DFT results

Within r2SCAN meta-GGA, an O atom (bonded to 2 In and 2 Zn; 2.78 Å from the defect) at an O vacancy holding two H (charge +2; as one H on metal and a hydroxyl; the missing O was bonded to 2 In and 2 Zn; nearest metals In at 2.0 Å, Zn at 2.1 Å, In at 2.7 Å, Zn at 3.3 Å and Zn at 3.4 Å) in amorphous In-Zn mixed oxide with a molar In-to-Zn ratio of 2:1 (remark: not checked against measurements; a learned potential made the glass; without the cell's charged background, about 0.2 eV higher per unit of positive charge; with the core hole its sign may differ) is found to have an O 1s binding energy shift without final-state effects, relative to the O average in the defect-free film of -0.13 eV and an O 1s BE shift (initial state only, same atom, defective minus pristine) of 0.22 eV. Within RPBE at r2SCAN's lattice, Ti on the Al site next to a H interstitial defect in wurtzite aluminum nitride (P6₃mc, No. 186) (charge 0, Cs symmetry, local vibrational mode: the 2nd highest of 3) is found to have a vibrational frequency in the harmonic approximation of 1425 cm⁻¹. Within PBEsol + Landauer transport, Si at the (10-13)[1-210] symmetric tilt grain boundary in hcp Ru (substituting for Ru, 1.5 solute atoms per nm²) (remark: the same calculation in r2SCAN missed its lab check on pure metals' clean boundaries; may not be converged) is found to have a ΔγGB (specific resistance change from the clean GB) of 0.086 fΩ m², a resistance–area product (RA) of 0.406 fΩ m², a mean electron reflectivity of 41.6 % and a Landauer conductance per unit area of 1.024 ×10¹⁵ S/m². Within ωB97M-V with measured sublimation enthalpies and rev-vdW-DF2's formation energy of the solid, the reaction 7/2 [Al(N(CH3)2)3]2(g) + 3 [CuCl]3(g) → Cu9Al4(s) + 3 AlCl3(g) + 21 CH3NCH2(g) + 21/2 H2(g) (remark: this method missed its lab check) is found to have a change in enthalpy on reaction, ΔH, at 298 K of 24.54 eV. Ce:Hf₀.₅Zr₀.₅O₂ in the antipolar Pbca phase, 6.25 cation% Ce (in-plane lattice fixed to the polar phase's (001) plane at 0% biaxial strain, most stable orientation of this phase, one Hf₁₅Zr₁₅Ce₂O₆₄ special quasirandom structure) was studied in r2SCAN+rVV10, where its Q_Bader(Ce), mean equals 2.41 e, its Q_Bader(Hf), mean equals 2.73 e, its Q_Bader(Zr), mean equals 2.69 e and its Q_Bader(O), mean equals -1.35 e. Pentakis(dimethylamido)tantalum adsorbed on a full inhibitor layer of aniline (bound by aniline → C6H6N* + ½ H2; 2.0 per nm²) on clean W(110) (1.48 nm² supercell) was studied in optB88-vdW//r2SCAN+rVV10 (remark: not checked against measurements), where its E_ads of the molecule (negative = bound) equals -1.27 eV. Within ωB97M-V/SMD//B3LYP-D4, the intermediate in the aqueous cleavage of the Sn-O bond of Sn(CH3)(OH)2-OSn(OH)2CH3 (a cluster model of a tin-oxo resist) by HF with H3O⁺ (3 further explicit waters, etchant at 1 mol/L, its parts already together, a path on which the metal first binds the new group; at this point: with the bond whole and a new group other than water on the metal) is found to have a Wiberg bond index of the Sn–O bond to the leaving group of 0.31, an IAO charge on the central Sn atom of 1.89 e, a q_IAO(leaving O) of -0.87 e and a WBI of the newly formed Sn–F bond of 0.44. The reaction Ru(tmm)(CO)3 → Ru(tmm)(CO)2* + CO* (Ru(tmm)(CO)3 = tricarbonyl(trimethylenemethane)ruthenium) at a full inhibitor layer of 3-hexyne (bound by hexyne → C6H9* + ½ H2; 2.8 per nm²) on clean (100) surface of TiN (1.78 nm² supercell) was studied in r2SCAN+rVV10 (remark: not checked against measurements; from a constrained structure, not a true saddle; its electronic state is in doubt), where its surface reaction barrier starting from the adsorbed state equals 1.66 eV. Within r2SCAN-D4//PBE0-D3(BJ), the gas-phase reaction ZrF3(OH) → ZrF3 + OH (remark: not checked against measurements) is found to have a bond dissociation enthalpy at 298 K of 526.7 kJ mol⁻¹. Within optB88-vdW//rev-vdW-DF2, the surface step Rh(CH₂CHCH₂)₂* + H* → Rh(CH₂CHCH₂)* + CH₃CHCH₂* on the (111) face of rhodium (remark: the same calculation in rev-vdW-DF2 missed its lab check; the saddle is only one stage's, and another may be higher; DFT didn't follow the whole path) is found to have a reaction barrier referenced to the separately adsorbed reactants of 0.87 eV. An O atom (neighbours In at 2.07 Å (which has 4 O), In at 2.13 Å (5 O), In at 2.16 Å (5 O); 2.73 Å from the defect) at an O vacancy holding two H (charge 0; as two H on metals; the missing O was bonded to 4 In; nearest metals In at 2.0 Å, In at 2.1 Å, In at 2.9 Å, In at 3.2 Å and In at 3.6 Å) in amorphous In₂O₃ was studied in r2SCAN meta-GGA (remark: not checked against measurements; a learned potential made the glass; the structure isn't a minimum in HSE06; with the core hole its sign may differ), where its O 1s binding energy shift without final-state effects, relative to the O average in the defect-free film equals -0.32 eV and its O 1s BE shift (initial state only, same atom, defective minus pristine) equals -0.77 eV. Within rev-vdW-DF2, the AbC AbC stacking configuration of the parallel PtSe₂-on-HfSe₂ bilayer (registry given bottom first, anions in caps, strained to a shared lattice constant a) (remark: not checked against measurements; sensitive to the choice of valence shells) is found to have a van der Waals gap (distance between facing atomic planes) of 2.903 Å. Within r2SCAN meta-GGA, an O atom (bonded to 2 In and 1 Ga; 3.05 Å from the defect) at an O vacancy holding one H (charge +1; as H on metal; the missing O was bonded to 1 In, 1 Ga and 1 Zn; nearest metals In at 2.1 Å, Zn at 2.4 Å, Ga at 3.3 Å, In at 3.5 Å and Zn at 3.7 Å) in amorphous InGaZnO4 of low density (5.24 g/cm³) (remark: such values missed their lab check; a learned potential made the glass; includes a lasting rearrangement of the glass) is found to have a ¹⁷O quadrupolar coupling constant C_Q of 5.33 MHz and a η (EFG) of 0.36. The reaction O-H* + RuO4 → O-RuO3(OH)* at a full inhibitor layer of 2,2,6,6-tetramethyl-3,5-heptanedione (enol) (bound by Hthd + OH* → C11H19O2* + H2O; 1.4 per nm²), less one molecule per cell, on amorphous SiO2 with 4.1 OH per nm² (1.45 nm² cell) was studied in r2SCAN+rVV10 (remark: one patch of a glass that a learned potential made; the slab has a lower form), where its Bader net atomic charge of the reacting Ru at the saddle point equals 2.45 e. Within optB88-vdW//r2SCAN+rVV10, the reaction Ru(EtCp)(NC4H4) → C11H12NRu* + H* (by C-H scission; Ru(EtCp)(NC4H4) = (ethylcyclopentadienyl)(pyrrolyl)ruthenium) on clean Cu(111) (0.88 nm² supercell) (remark: r2SCAN+rVV10 missed its lab check on barriers; crowded by its periodic images) is found to have an ETS relative to the separated reactants of 0.45 eV. Within LAK on r2SCAN geometries, an O atom (neighbours Ga at 1.94 Å (which has 5 O), Zn at 2.05 Å (4 O), In at 2.21 Å (5 O), In at 2.23 Å (6 O); 2.57 Å from the defect) at an O vacancy (charge +2; the missing O was bonded to 3 In and 1 Zn; nearest metals Zn at 2.1 Å, In at 2.4 Å, In at 2.7 Å, In at 2.8 Å and Ga at 3.2 Å) in amorphous In-Ga-Zn oxide (In:Ga:Zn = 4:1:1) (remark: such values missed their lab check; a learned potential made the glass; includes a lasting rearrangement of the glass) is found to have a ¹⁷O quadrupolar coupling constant C_Q of 3.24 MHz and a η (EFG) of 0.55.